Calculated properties

Task: estimate the rSCAN result for cubic zirconium carbide (uniaxial strain ε = -1% along [111]).
Answer: DOS within ~0.2 eV of E$_F$ 0.134 states/eV per atom, strain energy 1.624 meV atom⁻¹ and tension-positive uniaxial stress -4.065 GPa

Task: estimate the TM result for intermetallic Nb$_5$In (P4/mmm, #123).
Answer: DOS within ~0.2 eV of E$_F$ 0.792 states/eV per atom